First-principles data

crystal	symmetry	method	remark	average electron effective mass [m0]
Rb₂Cd₂PBi	P4mm	DFT-r2SCAN	doubtful: the gap is so narrow that the bands may be inverted	0.17